Computed values

ErFe2Si2 [I4/mmm] was studied in PBEsol+SOC, where its total magnetic moment per atom equals 0.63 μB per atom.

Within HSE06, a sheet of Ta2CrSe6 [C2/m, No. 12] (2 ML) is found to have a total magnetic moment per atom of 0.28 μB per atom.

A (001) film of Mn3P (~9 Å thick) was studied in PBEsol (remark: not the ground state; doubtful), where its total magnetic moment per atom equals 0.93 μB per atom.

Within HISS, a (100)-oriented Ir2Ni8Zn surface [C2/m, No. 12] (12.2 Å thick film) is found to have a total magnetic moment per atom of 0.81 μB per atom.

Ti4NiGe3 [I4/mcm] was studied in PBEsol, where its total magnetic moment per atom equals 0.03 μB per atom.

Within PBEsol, the (100) surface of Fe4Pt2Pd3 [C2/m] (12.0 Å film) is found to have a total magnetic moment per atom of 1.56 μB per atom.

Mn2TiS4 [C2/m, No. 12] was studied in optB86b-vdW, where its total magnetic moment per atom equals 0.78 μB per atom.

Within r2SCAN, a (11-20)-oriented Co4Pd surface [R-3m, No. 166] (6.3 Å thick film) is found to have a total magnetic moment per atom of 1.60 μB per atom.

a (10-11)-oriented AlB2-type chromium diboride surface [P6/mmm, No. 191] (9.6 Å thick film) was studied in PBEsol, where its total magnetic moment per atom equals 0.00 μB per atom.

A (010) slab of FeTa2O6 (iron(II) tantalate) [C2/m, No. 12] (5.6 Å thick film) was studied in r²SCAN+rVV10, where its total magnetic moment per atom equals 0.44 μB per atom.

Rb3TiCl6 [R-3, No. 148] was studied in PBEsol, where its total magnetic moment per atom equals 0.10 μB per atom.

Within WC, Fe2PtPdNi2 [P4/mmm, No. 123] is found to have a total magnetic moment per atom of 1.27 μB per atom.

a (001)-oriented MnFe3Ni2 surface [C2/m, No. 12] (15.6 Å thick film) was studied in PBEsol (remark: doubtful), where its total magnetic moment per atom equals 1.27 μB per atom.

a (010)-oriented MnBSi surface [P21/m, No. 11] (7.1 Å thick film) was studied in LDA, where its total magnetic moment per atom equals 0.12 μB per atom.

Within rVV10, a (100)-oriented UPTe surface [I4/mmm, No. 139] (4.0 Å thick film) is found to have a total magnetic moment per atom of 0.79 μB per atom.

Na3SmBr6 [R-3, No. 148] was studied in PBEsol+SOC, where its total magnetic moment per atom equals 0.50 μB per atom.

Within r²SCAN+rVV10, the (110) surface of Cs2AgFeCl6 [Fm-3m] (10.7 Å film) (remark: not the ground state) is found to have a total magnetic moment per atom of 0.50 μB per atom.

Within HISS, IrCo7Ni2 [C2/m, No. 12] is found to have a total magnetic moment per atom of 1.66 μB per atom.

Co2PtNi6 [C2/m, No. 12] was studied in LDA, where its total magnetic moment per atom equals 0.83 μB per atom.

Within PBEsol, MnFeRhSi [F-43m, No. 216] is found to have a total magnetic moment per atom of 1.00 μB per atom.

a (110)-oriented FeCoPt surface [I4mm, No. 107] (5.7 Å thick film) was studied in HSE06 (remark: doubtful: the cells may be in different spin or electronic states, so their differences needn't come from the stated change), where its total magnetic moment per atom equals 1.89 μB per atom.

In experiments on Co (Fm-3m), the saturation moment per atom is 1.74 μB (fcc, saturation magnetization). Within MS0, Co (cobalt) [Fm-3m, No. 225] is found to have a total magnetic moment per atom of 1.70 μB per atom.

UCuGa [P63/mmc, No. 194] was studied in HSE06, where its total magnetic moment per atom equals 1.01 μB per atom.

Within HISS, the (001) surface of FeZn2 [Cmcm] (4.2 Å film) is found to have a total magnetic moment per atom of 1.00 μB per atom.

Within r2SCAN, FeMn2Co3Pt4 [Amm2, No. 38] is found to have a total magnetic moment per atom of 1.77 μB per atom.

ordered GdNi4Si0.5Ge0.5 [Immm, No. 71] was studied in PBEsol, where its total magnetic moment per atom equals 1.18 μB per atom.

a (100)-oriented YbFe2Ge2 surface [I4/mmm, No. 139] (3.9 Å thick film) was studied in PBEsol, where its total magnetic moment per atom equals 0.73 μB per atom.

Within PBEsol, a (101)-oriented FeIr3Ga2 surface [P4/mmm, No. 123] (11.4 Å thick film) is found to have a total magnetic moment per atom of 0.62 μB per atom.

Within r²SCAN+rVV10, Co4Ni8Cu [C2/m, No. 12] is found to have a total magnetic moment per atom of 1.03 μB per atom.

Within r²SCAN+D3(BJ), a sheet of V2Sn3Se10 [C2/m] (2 layers) is found to have a total magnetic moment per atom of 0.14 μB per atom.

The (010) surface of ZnVO3 [Cmcm] (5.1 Å film) was studied in HSE06, where its total magnetic moment per atom equals 0.20 μB per atom.

a (100)-oriented CaPdMnGe2 surface [I-4m2, No. 119] (4.1 Å thick film) was studied in MS0, where its total magnetic moment per atom equals 0.86 μB per atom.